Calculated properties

Formula  System  Method  Closest bonding distance of adsorbate C to surface W [Å]
C2H4 adsorbed on the clean W(110) surface  molecular adsorbate, areal density 0.88 nm⁻²  RPBE  2.20